Relaxed structures from a DFT study of CH3CH2OH adsorbed on Ru(0001) precovered with 5.9 CH3 per nm²

They can include metastable forms and reference structures, such as a clean host or a free molecule. Learned potentials proposed many of the starting structures, and made any amorphous part.

A slab (C8H24ORu64), relaxed in rev-vdW-DF2 with the first 32 atoms held:
97
Lattice="10.8425 0 0 -5.4212 9.3898 0 0 0 25" pbc="T T F"
Ru 0 1.565 6
Ru 2.711 1.565 6
Ru 5.421 1.565 6
Ru 8.132 1.565 6
Ru -1.355 3.912 6
Ru 1.355 3.912 6
Ru 4.066 3.912 6
Ru 6.777 3.912 6
Ru -2.711 6.26 6
Ru 0 6.26 6
Ru 2.711 6.26 6
Ru 5.421 6.26 6
Ru -4.066 8.607 6
Ru -1.355 8.607 6
Ru 1.355 8.607 6
Ru 4.066 8.607 6
Ru 1.355 0.783 8.138
Ru 4.066 0.783 8.138
Ru 6.777 0.783 8.138
Ru 9.487 0.783 8.138
Ru 0 3.13 8.138
Ru 2.711 3.13 8.138
Ru 5.421 3.13 8.138
Ru 8.132 3.13 8.138
Ru -1.355 5.477 8.138
Ru 1.355 5.477 8.138
Ru 4.066 5.477 8.138
Ru 6.777 5.477 8.138
Ru -2.711 7.825 8.138
Ru 0 7.825 8.138
Ru 2.711 7.825 8.138
Ru 5.421 7.825 8.138
Ru 2.731 1.548 10.267
Ru 0.004 1.562 10.263
Ru 5.418 1.566 10.254
Ru 8.14 1.573 10.278
Ru -1.357 3.9 10.262
Ru 1.35 3.923 10.271
Ru 4.077 3.91 10.269
Ru 6.786 3.903 10.285
Ru -2.706 6.249 10.256
Ru 0.019 6.241 10.263
Ru 2.707 6.249 10.261
Ru 5.429 6.272 10.283
Ru -4.067 8.604 10.251
Ru -1.349 8.621 10.268
Ru 1.356 8.605 10.255
Ru 4.089 8.602 10.266
Ru 1.351 0.811 12.324
Ru 6.803 0.769 12.322
Ru 9.457 0.752 12.332
Ru 0.032 3.103 12.345
Ru 2.686 3.1 12.323
Ru 5.423 3.149 12.313
Ru 6.755 5.447 12.315
Ru -1.355 5.509 12.332
Ru 4.087 5.459 12.314
Ru -2.683 7.795 12.314
Ru -0.035 7.793 12.318
Ru 2.709 7.862 12.312
Ru 4.104 0.8 12.392
Ru 8.122 3.141 12.364
Ru 1.405 5.499 12.392
Ru 5.445 7.789 12.374
C 8.129 0.026 14.044
C 1.326 2.303 14.036
C -1.357 7.02 14.033
H -0.46 7.554 14.443
H 7.253 0.571 14.48
H 9.029 0.562 14.453
C 4.172 0.829 14.541
H 1.319 1.27 14.473
H 0.431 2.822 14.475
H 2.218 2.825 14.465
H -1.596 3.569 14.525
C 1.677 5.583 14.527
H -1.313 5.99 14.474
C 5.418 7.383 14.486
H -2.25 7.524 14.48
H 2.721 8.398 14.499
O 8.362 3.174 14.711
H 4.578 6.737 14.798
H 3.307 0.27 14.932
H 5.089 0.364 14.935
H 4.12 1.856 14.93
H 2.659 5.198 14.852
H 1.567 6.604 14.923
H 6.347 6.925 14.859
H 5.7 3.293 14.985
H 0.898 4.954 14.989
H 7.444 5.037 14.966
H 5.301 8.363 14.979
C 7.607 4.103 15.538
C 6.291 3.469 15.901
H 6.436 2.511 16.419
H 8.212 4.333 16.431
H 5.716 4.144 16.551

A slab (C8H24ORu64), relaxed in rev-vdW-DF2 with the first 32 atoms held:
97
Lattice="10.8425 0 0 -5.4212 9.3898 0 0 0 25" pbc="T T F"
Ru 0 1.565 6
Ru 2.711 1.565 6
Ru 5.421 1.565 6
Ru 8.132 1.565 6
Ru -1.355 3.912 6
Ru 1.355 3.912 6
Ru 4.066 3.912 6
Ru 6.777 3.912 6
Ru -2.711 6.26 6
Ru 0 6.26 6
Ru 2.711 6.26 6
Ru 5.421 6.26 6
Ru -4.066 8.607 6
Ru -1.355 8.607 6
Ru 1.355 8.607 6
Ru 4.066 8.607 6
Ru 1.355 0.783 8.138
Ru 4.066 0.783 8.138
Ru 6.777 0.783 8.138
Ru 9.487 0.783 8.138
Ru 0 3.13 8.138
Ru 2.711 3.13 8.138
Ru 5.421 3.13 8.138
Ru 8.132 3.13 8.138
Ru -1.355 5.477 8.138
Ru 1.355 5.477 8.138
Ru 4.066 5.477 8.138
Ru 6.777 5.477 8.138
Ru -2.711 7.825 8.138
Ru 0 7.825 8.138
Ru 2.711 7.825 8.138
Ru 5.421 7.825 8.138
Ru 2.729 1.546 10.265
Ru 0.002 1.561 10.261
Ru 5.419 1.569 10.266
Ru 8.145 1.571 10.284
Ru -1.364 3.908 10.273
Ru 1.359 3.919 10.263
Ru 4.087 3.915 10.265
Ru 6.778 3.899 10.281
Ru -2.697 6.245 10.27
Ru 0.004 6.249 10.254
Ru 2.729 6.242 10.266
Ru 5.416 6.255 10.267
Ru -4.062 8.609 10.258
Ru -1.345 8.618 10.259
Ru 1.354 8.606 10.261
Ru 4.074 8.606 10.255
Ru 9.462 0.743 12.336
Ru 1.349 0.825 12.331
Ru 6.804 0.774 12.324
Ru 0.04 3.107 12.33
Ru 2.699 3.106 12.309
Ru 5.427 3.131 12.325
Ru 1.33 5.51 12.34
Ru 6.773 5.499 12.332
Ru -2.741 7.809 12.312
Ru -0.009 7.78 12.322
Ru 5.47 7.818 12.333
Ru 2.719 7.859 12.312
Ru 4.091 0.762 12.379
Ru 8.118 3.131 12.366
Ru -1.317 5.481 12.356
Ru 4.045 5.455 12.383
C 1.359 2.345 14.042
C -4.072 7.099 14.041
C 2.722 9.362 14.05
C -0.007 6.305 14.081
H 7.248 0.516 14.449
H 2.279 2.844 14.442
H 6.712 6.048 14.428
H 9.028 0.487 14.505
C 4.156 0.663 14.531
H 1.352 1.312 14.479
H 0.49 2.873 14.51
H -1.509 3.607 14.489
C 3.903 5.394 14.533
H -0.927 5.818 14.504
H 0.868 5.794 14.548
H -0.017 7.349 14.487
H -3.169 7.566 14.506
H 5.883 7.63 14.48
H 2.693 8.331 14.486
O 8.549 3.061 14.732
H 3.292 0.101 14.919
H 5.071 0.185 14.912
H 4.114 1.684 14.942
H 4.72 4.773 14.931
H 2.953 4.974 14.898
H 4.004 6.412 14.944
H 5.978 2.831 15.199
H 7.594 4.731 15.561
C 7.842 3.691 15.83
C 6.595 2.891 16.11
H 6.842 1.867 16.426
H 8.516 3.71 16.704
H 6 3.369 16.902

A slab (C8H24ORu64), relaxed in rev-vdW-DF2 with the first 32 atoms held:
97
Lattice="10.8425 0 0 -5.4212 9.3898 0 0 0 25" pbc="T T F"
Ru 0 1.565 6
Ru 2.711 1.565 6
Ru 5.421 1.565 6
Ru 8.132 1.565 6
Ru -1.355 3.912 6
Ru 1.355 3.912 6
Ru 4.066 3.912 6
Ru 6.777 3.912 6
Ru -2.711 6.26 6
Ru 0 6.26 6
Ru 2.711 6.26 6
Ru 5.421 6.26 6
Ru -4.066 8.607 6
Ru -1.355 8.607 6
Ru 1.355 8.607 6
Ru 4.066 8.607 6
Ru 1.355 0.783 8.138
Ru 4.066 0.783 8.138
Ru 6.777 0.783 8.138
Ru 9.487 0.783 8.138
Ru 0 3.13 8.138
Ru 2.711 3.13 8.138
Ru 5.421 3.13 8.138
Ru 8.132 3.13 8.138
Ru -1.355 5.477 8.138
Ru 1.355 5.477 8.138
Ru 4.066 5.477 8.138
Ru 6.777 5.477 8.138
Ru -2.711 7.825 8.138
Ru 0 7.825 8.138
Ru 2.711 7.825 8.138
Ru 5.421 7.825 8.138
Ru 2.728 1.548 10.272
Ru 0.003 1.573 10.264
Ru 5.418 1.562 10.252
Ru 8.136 1.572 10.271
Ru -1.348 3.901 10.264
Ru 1.339 3.914 10.275
Ru 4.089 3.907 10.264
Ru 6.785 3.909 10.281
Ru -2.708 6.248 10.264
Ru 0.011 6.251 10.267
Ru 2.711 6.254 10.256
Ru 5.436 6.272 10.26
Ru -4.066 8.608 10.275
Ru -1.342 8.617 10.273
Ru 1.354 8.599 10.258
Ru 4.083 8.589 10.264
Ru 9.445 0.735 12.31
Ru 1.329 0.809 12.336
Ru 6.793 0.768 12.318
Ru 5.452 3.133 12.308
Ru 2.743 3.171 12.298
Ru -1.348 5.5 12.337
Ru 4.059 5.451 12.321
Ru 6.755 5.452 12.312
Ru -2.674 7.792 12.321
Ru -0.026 7.79 12.338
Ru 2.698 7.856 12.326
Ru 4.075 0.808 12.389
Ru 0.024 3.064 12.379
Ru 8.128 3.14 12.362
Ru 1.402 5.46 12.352
Ru 5.451 7.796 12.38
C -1.333 7.017 14.048
C 2.658 9.364 14.043
C 2.776 4.764 14.063
H 1.233 1.169 14.289
C 0.543 2.087 14.257
H 7.185 0.519 14.449
H 8.964 0.442 14.527
C 4.011 0.883 14.542
H 2.811 3.747 14.511
H 1.851 5.264 14.47
H 3.644 5.321 14.498
H -1.292 5.983 14.481
H -2.227 7.517 14.494
H -0.436 7.549 14.467
C 5.598 7.601 14.523
H 2.594 8.319 14.453
H -1.57 3.495 14.555
O 8.364 3.133 14.682
H -0.337 1.749 14.824
H 6.263 6.779 14.838
H 3.179 0.269 14.92
H 3.879 1.904 14.928
H 1.102 2.804 14.878
H 5.713 3.214 14.902
H 4.6 7.399 14.944
H 4.95 0.484 14.956
H 7.447 4.989 14.975
H -4.859 8.533 14.965
C 7.597 4.038 15.521
C 6.273 3.393 15.838
H 6.405 2.43 16.352
H 8.184 4.239 16.433
H 5.671 4.059 16.474

A slab (C8H24ORu64), relaxed in rev-vdW-DF2 with the first 32 atoms held:
97
Lattice="10.8425 0 0 -5.4212 9.3898 0 0 0 25" pbc="T T F"
Ru 0 1.565 6
Ru 2.711 1.565 6
Ru 5.421 1.565 6
Ru 8.132 1.565 6
Ru -1.355 3.912 6
Ru 1.355 3.912 6
Ru 4.066 3.912 6
Ru 6.777 3.912 6
Ru -2.711 6.26 6
Ru 0 6.26 6
Ru 2.711 6.26 6
Ru 5.421 6.26 6
Ru -4.066 8.607 6
Ru -1.355 8.607 6
Ru 1.355 8.607 6
Ru 4.066 8.607 6
Ru 1.355 0.783 8.138
Ru 4.066 0.783 8.138
Ru 6.777 0.783 8.138
Ru 9.487 0.783 8.138
Ru 0 3.13 8.138
Ru 2.711 3.13 8.138
Ru 5.421 3.13 8.138
Ru 8.132 3.13 8.138
Ru -1.355 5.477 8.138
Ru 1.355 5.477 8.138
Ru 4.066 5.477 8.138
Ru 6.777 5.477 8.138
Ru -2.711 7.825 8.138
Ru 0 7.825 8.138
Ru 2.711 7.825 8.138
Ru 5.421 7.825 8.138
Ru 2.727 1.548 10.272
Ru 0.003 1.573 10.264
Ru 5.418 1.562 10.252
Ru 8.136 1.572 10.271
Ru -1.348 3.902 10.263
Ru 1.339 3.915 10.275
Ru 4.089 3.907 10.264
Ru 6.785 3.909 10.28
Ru -2.709 6.248 10.264
Ru 0.011 6.251 10.266
Ru 2.711 6.254 10.256
Ru 5.436 6.272 10.26
Ru -4.066 8.608 10.275
Ru -1.343 8.617 10.273
Ru 1.354 8.599 10.258
Ru 4.083 8.589 10.265
Ru 9.444 0.735 12.31
Ru 1.329 0.81 12.336
Ru 6.793 0.768 12.318
Ru 5.451 3.133 12.307
Ru 2.743 3.171 12.297
Ru -1.348 5.501 12.336
Ru 4.06 5.451 12.321
Ru 6.756 5.452 12.311
Ru -2.675 7.792 12.321
Ru -0.026 7.79 12.338
Ru 2.698 7.857 12.326
Ru 4.075 0.808 12.389
Ru 0.024 3.065 12.379
Ru 8.128 3.14 12.361
Ru 1.402 5.46 12.352
Ru 5.451 7.797 12.382
C -1.332 7.016 14.048
C 2.657 9.365 14.044
C 2.775 4.763 14.063
H 1.231 1.172 14.29
C 0.542 2.09 14.256
H 8.963 0.444 14.527
H 7.183 0.518 14.45
C 4.006 0.883 14.542
H 2.81 3.747 14.511
H 1.851 5.264 14.47
H 3.645 5.319 14.497
H -1.292 5.983 14.483
H -2.226 7.518 14.492
H -0.435 7.549 14.467
C 5.585 7.621 14.528
H 2.595 8.32 14.454
H -1.577 3.51 14.553
O 8.357 3.146 14.68
H -0.339 1.754 14.823
H 3.176 0.267 14.92
H 3.871 1.903 14.928
H 1.101 2.809 14.877
H 5.711 3.188 14.906
H 7.412 4.994 14.928
H 6.298 6.846 14.853
H 4.598 7.359 14.942
H 4.947 0.488 14.958
H -4.937 8.579 14.967
C 7.581 4.059 15.498
C 6.268 3.403 15.837
H 6.415 2.458 16.378
H 8.168 4.295 16.403
H 5.655 4.078 16.453

A slab (C8H24ORu64), relaxed in rev-vdW-DF2 with the first 32 atoms held:
97
Lattice="10.8425 0 0 -5.4212 9.3898 0 0 0 25" pbc="T T F"
Ru 0 1.565 6
Ru 2.711 1.565 6
Ru 5.421 1.565 6
Ru 8.132 1.565 6
Ru -1.355 3.912 6
Ru 1.355 3.912 6
Ru 4.066 3.912 6
Ru 6.777 3.912 6
Ru -2.711 6.26 6
Ru 0 6.26 6
Ru 2.711 6.26 6
Ru 5.421 6.26 6
Ru -4.066 8.607 6
Ru -1.355 8.607 6
Ru 1.355 8.607 6
Ru 4.066 8.607 6
Ru 1.355 0.783 8.138
Ru 4.066 0.783 8.138
Ru 6.777 0.783 8.138
Ru 9.487 0.783 8.138
Ru 0 3.13 8.138
Ru 2.711 3.13 8.138
Ru 5.421 3.13 8.138
Ru 8.132 3.13 8.138
Ru -1.355 5.477 8.138
Ru 1.355 5.477 8.138
Ru 4.066 5.477 8.138
Ru 6.777 5.477 8.138
Ru -2.711 7.825 8.138
Ru 0 7.825 8.138
Ru 2.711 7.825 8.138
Ru 5.421 7.825 8.138
Ru 0.006 1.561 10.24
Ru 5.429 1.554 10.24
Ru 5.426 6.269 10.25
Ru 2.72 1.56 10.274
Ru 8.137 1.556 10.263
Ru -1.353 3.902 10.269
Ru 1.366 3.9 10.271
Ru 4.058 3.909 10.269
Ru 6.791 3.906 10.268
Ru 2.719 6.25 10.263
Ru -2.697 6.256 10.26
Ru 0 6.259 10.282
Ru -4.057 8.601 10.267
Ru -1.358 8.604 10.262
Ru 1.362 8.608 10.266
Ru 4.077 8.61 10.267
Ru 1.345 0.777 12.349
Ru 6.762 0.804 12.347
Ru 9.509 0.786 12.338
Ru 0.002 3.101 12.336
Ru 5.419 3.096 12.319
Ru -1.368 5.475 12.312
Ru 1.348 5.511 12.328
Ru 4.114 5.489 12.329
Ru 6.759 5.509 12.33
Ru -2.689 7.832 12.309
Ru 2.679 7.817 12.326
Ru 4.087 0.777 12.353
Ru 2.715 3.16 12.388
Ru 8.139 3.167 12.372
Ru 0.011 7.799 12.355
Ru 5.432 7.798 12.351
C 0.018 1.513 14.025
C 5.45 1.556 14.036
C 5.43 6.288 14.072
C 1.365 7.05 14.059
H 9.934 1.007 14.422
H -0.02 2.567 14.416
H 5.452 2.607 14.431
H 4.559 1.061 14.498
H 6.359 1.065 14.478
C 2.707 3.345 14.54
C 8.223 3.518 14.498
H 4.53 5.791 14.51
H 6.323 5.794 14.523
H 1.376 6.035 14.523
H 5.435 7.336 14.483
H 0.474 7.577 14.494
H 2.265 7.593 14.459
H 0.87 1.023 14.553
H -2.721 8.92 14.672
H -1.839 4.236 14.803
H 1.81 3.869 14.904
H 3.591 3.881 14.916
H 7.263 3.874 14.899
H 2.709 2.33 14.966
H 8.454 2.549 14.969
H -1.942 6.585 15.257
O -2.862 9.132 15.628
H -0.865 8.711 16.09
C -2.06 6.914 16.304
C -1.89 8.421 16.399
H -3.061 6.613 16.647
H -1.308 6.391 16.916
H -2.024 8.769 17.435
